CCSD(T)//ωB97X-D3(BJ) run on gas-phase DEA reaction MoF₃Cl₂ + e⁻ → MoF₂Cl₂⁻ + F (remark: not checked against measurements; a large triples correction) finished: thermochemical threshold at 0 K = 1.04 eV
scalar-relativistic CCSD(T) run on free pair of neutral vanadium and zinc atoms, lowest electronic state found, head-on collision, by centre-of-mass energy (remark: not checked against measurements) finished: minimum interatomic separation R_min in a collision at 1000 eV = 0.523 Å, minimum interatomic separation R_min in a collision at 3000 eV = 0.3648 Å
DD-r²SCAN run on alpha-Al2O3 (R-3c), C on Al's site next to interstitial O, in its lowest form at each charge (remark: not checked against measurements) finished: defect relaxation volume in charge state +1 at EF = E_VBM = 9.0 Å^3, relaxation volume of the defect with charge +1, electron chemical potential at the CBM = 17.0 Å^3, linear strain dependence of the formation energy under in-plane biaxial tension on (001), defect charge +1, Fermi level pinned at the valence band edge = -268 meV/%, minimum ∂E_form/∂ε over orientations, uniaxial tension along [100] with lateral relaxation, charge state +1, Fermi level at Ev = -131 meV/%, maximum strain derivative of the defect formation energy over orientations, uniaxial tension along [100], charge state +1, Fermi level at the VBM = -72 meV/%
B2GP-PLYP-D3(BJ)//ωB97X-D3(BJ) run on gas-phase dissociative ionization e⁻ + MoCpH(CO)2 → MoH(CO)2⁺ + Cp + 2 e⁻ (remark: not checked against measurements; a ground state's spin is unsure) finished: thermochemical threshold at 0 K = 12.19 eV